MnMgGe(100) in No. 129, 7.7 Å film
functional: DFT (LDA)
electron work function: 4.2 eV

Sn2Ge3Te5 in R3m, Ga substituting for Ge (site 1 of 3), 16.7% Ga
functional: DFT-HSE06
computed energy separation between the highest filled and lowest empty states: 0.000 eV

LaZnAl2Si in I4mm, neutral La-on-Al antisite, 25-atom cell
functional: DFT-r2SCAN
average outward displacement of the defect's nearest neighbors: 0.226 Å
largest displacement of a host atom: 0.297 Å

AlPd2Ti2Sb(110) in No. 122, 8.5 Å film
functional: DFT (LDA)
computed bandgap: 0.0 eV

Nb3Ti(110) in No. 225, 9.2 Å film
functional: DFT-PBEsol
D(E) averaged from about 0.2 eV below to about 0.2 eV above E_F: 1.569 states/eV per atom

ZnSr2O3 in No. 15, Ga_Zn, 1 in 4
functional: DFT-r2SCAN
substitution energy: 0.9 eV

Mg2MnI4Br2 in C2/m
functional: r2SCAN+rVV10
electron effective mass: 1.41 m0

MoTa2Si2C5 in No. 156, C_Mo^0, 40-atom cell, from the pure elements
functional: DFT-PBEsol
formation energy E_f: 2.2 eV

AlIr2TiY in No. 119, Va_Y^0, 25-atom cell
functional: DFT-r2SCAN
D(E) averaged from about 0.4 eV below to about 0.4 eV above E_F: 0.634 states/eV per atom

InYSe3 in No. 161
functional: DFT-HSE06
computed widest DOS gap near the Fermi level E_F: 1.819 eV
computed energy separation between the highest filled and lowest empty states: 1.819 eV

GaBN2(11-20) in No. 156, 4.3 Å film
functional: mTASK
EA: 2.2 eV

Sc6C2Bi3 in No. 139
functional: BEEF-vdW
remark: doubtful: it includes the strain energy of another functional's geometry
E_f: -0.6 eV/atom

GeSi5 in No. 5, Va_Si^0 (site 5 of 6), 48-atom cell, Ge-rich
functional: vdW-DF-cx
remark: doubtful: it includes the strain energy of another functional's geometry
formation energy E_f: 2.9 eV

NiCo2Ru(11-20) in No. 160, 5.1 Å film
functional: DFT-r2SCAN
remark: doubtful
electron work function: 4.4 eV

AlAg(001) in No. 227, 4.0 Å film
functional: DFT-PBEsol
E_surf: 1.2 J/m^2

Al4GaN5(110) in No. 87, 4.6 Å film
functional: DFT (LDA)
remark: doubtful: it includes the strain energy of another functional's geometry
E_surf: 2.8 J/m^2

Mo8W2Nb(001) in No. 12, 11.9 Å film
functional: DFT-HSE06
electron work function: 4.0 eV

BaB2SnO6 in No. 148
functional: HSEsol
computed widest DOS gap near the Fermi level E_F: 5.596 eV
computed energy separation between the highest filled and lowest empty states: 5.596 eV

W3Nb in No. 131, Ti_Nb, 1 in 8
functional: DFT-r2SCAN
lattice parameter a: 5.114 Å
c: 5.054 Å
⟨d⟩ from the doped site to its 14 NNs: 2.953 Å
atomic volume change ΔΩ/Ω_0: -0.337 %

Ir3S8 in No. 148
functional: r2SCAN+SOC
D(E) averaged from about 0.4 eV below to about 0.4 eV above E_F: 0.227 states/eV per atom

AlIn2As2Sb(100) in No. 119, 8.6 Å film
functional: SCAN+rVV10
EA: 4.0 eV

Sn2Pb2MgS5(11-20) in No. 160, 6.0 Å film
functional: r2SCAN+SOC
EA: 4.0 eV

Bi2AuCa(100) in No. 139, 9.4 Å film
functional: PET-OMAD-S (machine-learned potential)
E_surf: 0.6 J/m^2

AgCd2InS4 in Cm, Br substituting for S (next to 1 Ag, 1 Cd and 2 In), 1 in 16
functional: DFT-r2SCAN
lattice parameter a: 15.11 Å
b lattice parameter: 4.229 Å
c: 7.182 Å
⟨d⟩ from the doped site to its 4 NNs: 2.886 Å
atomic volume change ΔΩ/Ω_0: 2.437 %

InAl3P2Sb2 in Cmm2, S substituting for Sb, 12.5% S
functional: DFT-r2SCAN
lattice parameter a: 8.195 Å
b lattice parameter: 8.329 Å
c: 5.941 Å
⟨d⟩ from the doped site to its 4 NNs: 2.504 Å
atomic volume change ΔΩ/Ω_0: -2.241 %

InSbTe2 in P21/m, sheet, 1 layer
functional: DFT-HSE06
remark: doubtful
electron work function: 4.3 eV

Co3Ru in No. 187
functional: DFT-PBEsol
volume: 11 Å³/atom

ZnCdMg2Te4 in No. 38, Va_Te^0 (next to 1 Cd, 2 Mg and 1 Zn), 48-atom cell, from the pure elements
functional: PET-OMat-S (machine-learned potential)
formation energy E_f: 2.7 eV

Cd3Zn4Se7 in R3, Cu substituting for Cd, 1 in 6
functional: DFT-r2SCAN
lattice parameter a: 10.85 Å
c: 10.10 Å
⟨d⟩ from the doped site to its 4 NNs: 2.425 Å
atomic volume change ΔΩ/Ω_0: -2.349 %

Ca4N2BrI(11-20) in No. 166, 7.4 Å film
functional: DFT-HSE06
EA: 1.8 eV

Al6MoZr in No. 123, Va_Mo^0, 32-atom cell
functional: vdW-DF-cx
D(E) averaged from about 0.4 eV below to about 0.4 eV above E_F: 0.319 states/eV per atom

GaPtZr4(101) in No. 124, 6.3 Å film
functional: DFT-r2SCAN
E_surf: 1.8 J/m^2